First-principles data

With r2SCAN, we obtain for a Ga atom (neighbours O at 1.83, 1.90, 1.94, 1.99 and 2.05 Å; nearest metal Ga at 2.89 Å; 2.41 Å from the defect) at interstitial H (charge +1; as a hydroxyl; nearest metals Ga at 2.4 Å, Ga at 2.4 Å, Ga at 2.8 Å, Zn at 3.0 Å and Ga at 3.1 Å) in amorphous In-Ga-Zn-O (In:Ga:Zn = 1:4:1) (remark: not checked against measurements; a learned potential made the glass; without the cell's charged background, about 0.2 eV higher per unit of positive charge; with the core hole its sign may differ) an initial-state ΔBE(Ga 1s) vs. the Ga mean in the defect-free film of 0.19 eV and a ΔEB(Ga 1s, initial state) with respect to the same site in the defect-free cell of 0.44 eV.